DFT results

1. Hf on Si's site near the interface of pseudomorphic Si0.75Ge0.25 on Si(001), 2.1 Å into the Si0.75Ge0.25 from interface 1, at a site bonded to 4 Si: r2SCAN (remark: one site in one model; one charge is only metastable; includes a wider rearrangement of the stack) transition level above valence band of Si0.75Ge0.25 (+2/0) -0.41 eV
2. amorphous InGaZnO4 with 6.9 OH per nm², reaction OH* + EtSH → SEt* + H2O (surface group's replacement), 1.16 nm² cell: RPBE//r2SCAN+rVV10 (remark: not checked against measurements; one patch of a glass that a learned potential made) adsorption energy before reaction (negative if bound) 0.38 eV, reaction energy (from the separated reactants to the separated products, at the best site found) -0.09 eV, reaction energy (from the separated reactants to the adsorbed products, before desorption) 0.20 eV
3. IrO2 (P42/mnm, tetragonal), interstitial argon (Ar_i) diffusion, at the highest saddle for diffusion in three dimensions, Ar next to 3 Ir and 6 O, host Ir displaced off the lattice sites: r2SCAN vibrational energy ħω of Ar in the fixed host (lower of two modes across the path) 42 meV, vibrational energy ħω of Ar in the fixed host (higher of two modes across the path) 56 meV
4. *RuCl4 → *RuCl3 + *Cl on CO*-precovered Ru(0001), 7.9 CO* nm⁻², 1.02 nm² cell: optB88-vdW//rev-vdW-DF2 (remark: the same calculation in rev-vdW-DF2 missed its lab check on clean surfaces' barriers) activation barrier from the adsorbed reactant 0.27 eV, energy of the transition state relative to the gas-phase reactant -3.58 eV, energy of the transition state less that on the clean surface, both relative to the gas 2.19 eV
5. wurtzite AlN, substitutional osmium impurity at the aluminum site, charge -1, spin 1, about C3v symmetry, nucleus: Al with 4 N at 1.87 to 1.93 Å, 3.27 Å from the atom with the most spin, mean of 3 alike: DD-PBE0 on HSE06 geometries quadrupole coupling eQVzz/h of ²⁷Al 4.86 MHz, net spin on the atom (in its Voronoi cell) 0.004 electrons
6. amorphous In-Ga-Zn-O (In:Ga:Zn = 1:1:2), metal atom (of those within 4 Å) whose 1s level changes most at interstitial H (charge +1): LAK ΔSCF on r2SCAN geometries (remark: not checked against measurements; a learned potential made the glass; without the cell's charged background, about 0.2 eV higher per unit of positive charge; some sites include a lasting rearrangement of the glass) core-level Zn 2p binding-energy shift (relative to its element's mean in the defect-free film, mean over 17 sites where that is Zn) 0.21 eV, core-level Zn 2p binding-energy shift (relative to its element's mean in the defect-free film, lowest of 17 sites where that is Zn) -0.30 eV, core-level Zn 2p binding-energy shift (relative to its element's mean in the defect-free film, highest of 17 sites where that is Zn) 0.59 eV
7. amorphous In-Ga-Zn-O (In:Ga:Zn = 1:3:6), O atom (bonded to 1 Ga and 2 Zn at 1.83 to 1.96 Å), defect-free, quenched sample 5: r2SCAN with semicore states (remark: such values missed their lab check; a learned potential made the glass) quadrupole coupling C_Q of ¹⁷O -4.10 MHz
8. fragmentation SiClOCH3(a) → CH3O(a) + SiCl(a) on (210)-oriented HfSi with silicon termination (axis convention b < c < a): r2SCAN+rVV10//rev-vdW-DF2 (remark: the same calculation in rev-vdW-DF2 missed its lab check) activation barrier from the adsorbed reactant 0.55 eV
9. interstitial O near the interface of amorphous HfO2 on monolayer WS2, 0.3 Å into the monolayer WS2 from interface 1, bonded to 3 Hf at charge +1, bonded to 3 Hf at charge -2: HISS (remark: one site in one model; shallow levels aren't counted; includes a wider rearrangement of the stack; the defect moves or rebonds away from this site; its depth differs with its charge) stable charge with the Fermi level at the VBM of monolayer WS2 0.00 e, stable charge with the Fermi level at the CBM of monolayer WS2 -2 e
10. amorphous Ga-Zn-O with Ga:Zn = 1:2, Ga atom (bonded to 4 O; 3.01 Å from the defect) at interstitial H (charge +1; as a hydroxyl; nearest metals Ga at 2.5 Å, Zn at 2.5 Å, Zn at 2.8 Å, Ga at 3.0 Å and Zn at 3.3 Å): HSE06 on r2SCAN geometries (remark: such values missed their lab check; a learned potential made the glass; includes a lasting rearrangement of the glass) quadrupole coupling C_Q of ⁷¹Ga -8.8 MHz
11. amorphous Ga-Zn-O with Ga:Zn = 1:5, O atom (bonded to 4 Zn; 3.77 Å from the defect) at interstitial H (charge +1; as a hydroxyl; nearest metals Zn at 2.5 Å, Zn at 2.5 Å, Ga at 2.7 Å, Zn at 2.9 Å and Zn at 3.3 Å): LAK on r2SCAN geometries (remark: such values missed their lab check; a learned potential made the glass) quadrupole coupling C_Q of ¹⁷O 1.47 MHz
12. clean (111) surface of Cu2O, Si atom (in C3H9Si; bonded to 3 C, and to O of the surface) of reacted SiMe3Cl (split into C3H9Si (on Cu and O) and Cl (on Cu)), coverage 0.81 per nm²: r2SCAN+rVV10 (remark: another termination may be more stable; the surface is metastable, as it has a lower form; includes a rearrangement of the slab; other products may be lower) shortest bond length Si-C 1.85 Å, longest bond length Si-C 1.88 Å, bond length Si-O (to the surface) 1.69 Å, height above the adsorbate-free surface's top heavy atom 1.6 Å
13. the reaction AlI3* → AlI2* + I* on Al-terminated θ-CuAl2(001) precovered with 2.2 Me-amd per nm², 1.83 nm² cell, Me-amd: N,N'-dimethylacetamidinate: rev-vdW-DF2 (remark: this method missed its lab check on clean surfaces' barriers; the layer rearranges into a higher form than its reference, and a lower one may exist; the layer has a lower arrangement that the search missed) activation barrier from the adsorbed reactant 0.39 eV
14. α-Al2O3 (R-3c), F on O's site next to Ge on Al's site, charge -1, spin 1/2, about C1 symmetry, nucleus: O with 3 Al at 1.77 to 1.87 Å, 2.72 Å from the atom with the most spin: HSE06 (remark: this charge is never the stable one) isotropic ¹⁷O hyperfine coupling a -40.8 MHz, axial ¹⁷O hyperfine coupling b (A∥ = a + 2b) -5.10 MHz, quadrupole coupling eQVzz/h of ¹⁷O 3.46 MHz, field-gradient asymmetry η 0.62, net spin on the atom (in its Voronoi cell) 0.046 electrons, net s spin on the atom (in its PAW sphere) 0.004 electrons
15. anatase TiO2(101), bare, reaction NH3 → NH2* + H* (dissociative adsorption), 1.16 nm² cell: HSE06-D3(BJ)//r2SCAN+rVV10 calculated gap of the thin slab with its surface states (before the step) 4.04 eV, highest occupied level of the slab (before the step, relative to vacuum) -8.58 eV, lowest unoccupied level of the slab (before the step, relative to vacuum) -4.55 eV, calculated gap of the thin slab with its surface states (at the transition state) 3.31 eV, calculated gap of the thin slab with its surface states (with the products adsorbed) 3.04 eV
16. a shorted capacitor of polar (Pca21) Hf0.5Zr0.5O2 (001) between Ta-ended TaN(111) electrodes, 8 cation planes thick, ordered alloy, rock-salt TaN strained to fit the film, abrupt single-domain model, polarization counted from cubic fluorite, with 1/2 F added for each outermost cation at its top interface: RPBE on r2SCAN+rVV10 geometries (remark: not checked against measurements; an electrode reconstructed; such voltages were far off in lab checks, mostly with the wrong sign) built-in voltage (top electron barrier minus bottom, at zero displacement field) -0.28 V
17. N2OSi2, PKA on the Si sublattice, sinoite structure, axes c < b < a, bonded to 3 N and 1 O, 200-atom cell at 0 K, kicked about 3° off [-100], 15° from pointing at a bonded neighbour, on a line that passes 0.2 Å from the Si atom 3.1 Å ahead, one trajectory after a recoil of 27.1 eV: PBEsol on r2SCAN geometries (remark: not checked against measurements) energy stored in the relaxed damage 8.06 eV
18. wurtzite GaN, pair made of a substitutional magnesium impurity at the gallium site and a substitutional cadmium impurity at the gallium site, net spin 1 μB at charge -1 and 0 μB at charge -2: DD-r2SCAN (remark: the pair isn't bound at some charges; from an extrapolated curve; such barriers missed their lab check, and real ones can be far lower) classical capture barrier from the configuration-coordinate curves (hole capture at charge -2) 0.62 eV
19. pristine (-111) facet of m-HfO2, Co atom (in C11H10Co2O5; bonded to 5 C and Co) of the adsorbed product of the step CCTBA → CO* + C11H10Co2O5* (CCTBA dissociates at its Co-C bond), coverage 0.76 per nm²: r2SCAN ΔSCF on r2SCAN+rVV10 geometries (remark: not checked against measurements; the product may have lower forms; less sure for a transition metal in a compound) core-level Co 2p3/2 binding-energy shift (relative to Co bonded to 5 C and Co in gaseous CCTBA) -0.68 eV, initial-state part of the Co 2p3/2 shift (relative to Co bonded to 5 C and Co in gaseous CCTBA) 0.30 eV, final-state (screening) part of the Co 2p3/2 shift (relative to Co bonded to 5 C and Co in gaseous CCTBA) -0.98 eV
20. Q³ α-cristobalite SiO2(101) surface (4.9 SiOH nm⁻²), band of the Si-O stretch of O bonded to Hf and Si (mixed with the Hf-O stretch of O bonded to Hf and Si; one mode per cell) at the reacting site after the step O-HfCl3* + MeOH → O-HfCl2(OMe)* + HCl (earlier: HfCl4 binds at O-H and loses Cl as HCl), 1.6 nm² cell: rev-vdW-DF2 (remark: not checked against measurements; the product may have lower forms) infrared intensity (per cell, field normal to the surface) 210 km/mol
21. W(110)/m-HfO2(010)/W(110) stack with 5.6 extra O atoms per nm², O atom (bonded to 2 W at 2.04 to 2.11 Å and 1 Hf at 2.05 Å; 3.6 Å from the defect's centre; 1.6 Å into the monoclinic HfO2(010) from the electrode's outer plane) at H on O's site (1.8 Å into the monoclinic HfO2(010) from the electrode's outer plane) in a stack: r2SCAN ΔSCF (remark: atoms' shifts narrowly missed their lab check; one small model of the interface; includes a wider rearrangement of the stack; the oxide's binding energies are probably too high) core-level O 1s binding energy (from the Fermi level, calibrated to one measured line) 530.30 eV
22. P_Si near the HfO2/Si(001) interface, 0.4 Å into the Si from interface 1, the upper (001) face of Si against HfO2: r2SCAN (remark: one site in one model; shallow levels aren't counted; includes a wider rearrangement of the stack) stable charge with the Fermi level at the VBM of Si 1 e, stable charge with the Fermi level at the CBM of Si -1 e
23. B on Si's site near the interface of SiO2 on the polar faces of 4H-SiC, 1.5 Å into the 4H-SiC from interface 2, the C face, (000-1), of 4H-SiC against SiO2, at a site bonded to 4 C, Fermi level at the VBM of 4H-SiC, against α-rhombohedral B and Si: r2SCAN (remark: one site in one model; not checked against measurements) formation energy (charge +1) 1.88 eV, formation energy (charge 0) 2.22 eV, formation energy (charge -1) 2.86 eV
24. GaN in the flat-layer P6_3/mmc-type hexagonal structure (planarity imposed), with Zn on 8.33% and Sn on 8.33% of cation sites, stress-free, one quasi-random Ga40Zn4Sn4N48 cell: r2SCAN (remark: not checked against measurements) energy relative to the wurtzite phase 428.2 meV per formula unit
25. A-La2O3, substitutional antimony impurity at the lanthanum site, charge +1, spin 1/2, about C3v symmetry, nucleus: Sb with 4 O at 1.99 Å, part of the defect and with the most spin: HSE06 (remark: this charge is never the stable one) net f spin on the atom (in its PAW sphere) 0.014 electrons
26. extra Ir atom in organosilicate glass (SiCOH) with one methyl group to three Si, mean over cells' lowest sites: r2SCAN+rVV10 on r2SCAN geometries (remark: not checked against measurements; the glass is a bond-switching model; inside a band) transition level above valence band (+2/+1) -0.26 eV
27. zinc-blende GaP (F-43m, cubic), pair made of a hydrogen interstitial and a substitutional oxygen impurity at the phosphorus site, charge +1, spin 1/2, about Cs symmetry, nucleus: H with 1 O at 0.99 Å, part of the defect, 2.19 Å from the atom with the most spin: DD-PBE0 on HSE06 geometries (remark: this charge is never the stable one) isotropic ¹H hyperfine coupling a -7.35 MHz, axial ¹H hyperfine coupling b (A∥ = a + 2b) 20.9 MHz, net spin on the atom (in its Voronoi cell) 0.235 electrons
28. the reaction Si2Cl6* → 2 SiCl3* on Si-terminated tetragonal MoSi2(112) precovered with 4.8 I per nm², 1.24 nm² cell: optB88-vdW//rev-vdW-DF2 (remark: the same calculation in rev-vdW-DF2 missed its lab check on clean surfaces' barriers; the barrier may be too high, as the path starts above the reactants' lowest state; the surface itself rearranges; the layer rearranges into a higher form than its reference, and a lower one may exist; the clean surface's value is doubtful) energy of the transition state less that on the clean surface, both relative to the gas 2.41 eV
29. ZrCl4(g) + 2 Si2H6(g) → ZrSi2(s) + 2 SiCl2(g) + 6 H2(g): RPBE//rev-vdW-DF2 (remark: this method missed its lab check, putting depositions too far uphill) electronic reaction energy 3.20 eV, reaction free energy with each gas at 1 bar (200 °C) 0.26 eV, reaction free energy with each gas at 1 bar (300 °C) -0.29 eV, reaction free energy with each gas at 1 bar (400 °C) -0.84 eV
30. homogeneous gas-phase protolytic reaction between SiHCl2CH3 and HCl producing SiHCl3 and CH4: transition-state theory with Eckart tunneling on PW6B95-D3(BJ)//ωB97X-D3(BJ) (remark: the same calculation in ωB97M-V missed its lab check on rates) log10 of the rate constant in cm³ molecule⁻¹ s⁻¹ (100 °C, high-pressure limit) -38.6, log10 of the rate constant in cm³ molecule⁻¹ s⁻¹ (200 °C, high-pressure limit) -33.2, log10 of the rate constant in cm³ molecule⁻¹ s⁻¹ (300 °C, high-pressure limit) -29.7, log10 of the rate constant in cm³ molecule⁻¹ s⁻¹ (400 °C, high-pressure limit) -27.3
31. homogeneous gas-phase protolytic reaction between SiCl3F and HF producing SiCl2F2 and HCl: transition-state theory with Eckart tunneling on PBE0-D3(BJ)//ωB97X-D3(BJ) (remark: the same calculation in ωB97M-V missed its lab check on rates) log10 of the rate constant in cm³ molecule⁻¹ s⁻¹ (100 °C, high-pressure limit) -28.8, log10 of the rate constant in cm³ molecule⁻¹ s⁻¹ (200 °C, high-pressure limit) -25.5, log10 of the rate constant in cm³ molecule⁻¹ s⁻¹ (300 °C, high-pressure limit) -23.3, log10 of the rate constant in cm³ molecule⁻¹ s⁻¹ (400 °C, high-pressure limit) -21.7
32. perovskite cell of 8 SrTiO3 units with co-substitution of 4 Sr by Bi and 4 Ti by Sc, one quasi-random cell, stress-free: PBEsol (remark: not checked against measurements) energy relative to 0.5 perovskite SrTiO3 + 0.5 perovskite BiScO3 90.5 meV per formula unit